Calculated properties

Calculations on Ag2SiS3 [#36] with PBEsol yield an average volume per atom of 20.5 Å³/atom.

Calculations on Zr2TiPd2Ni2As4 [Pm] with r2SCAN yield an average volume per atom of 16.6 Å³/atom.